Calculated properties

* ordered Sc0.875Al0.125N (C2/m, #12): r2SCAN calculated smallest direct gap 1.522 eV
* ErMnCu4Sn (Pnma, #62): PBE formation energy -0.1 eV per atom
* KCeHf2O6 (Amm2), at 15 GPa: rSCAN magnetic moment 0.1 μB per atom
* AgLiTaNbO6 (R3, #146), uniaxial strain ε = +2% along [0001]: MACE-MPA-0 (machine-learned potential) energy relative to the unstrained cell 2.197 meV/atom, uniaxial stress, positive in tension 2.963 GPa